Computed values

We ran r2SCAN+U with the gap of HSE06, with independent particles on murdochite-type Ni₆MnO₈ (space group Fm3̄m) and found that its k_film(365 nm) is 0.00 and its index of refraction of the film at 365 nm is 2.56.
When TiMoS3 (space group P21/m) is calculated with r2SCAN, with independent particles, the k_film(365 nm) is 1.61 and the index of refraction of the film at 365 nm is 3.09.
When AlN (space group Fm-3m) is calculated with r2SCAN with the gap of HSE06, with independent particles, the k_film(365 nm) is 0.00 and the index of refraction of the film at 365 nm is 2.19.
We ran r2SCAN, with independent particles on the Ba-Cu-Ga compound Ba₂CuGa (space group R3m) and found that its k_film(365 nm) is 1.47 and its index of refraction of the film at 365 nm is 1.65.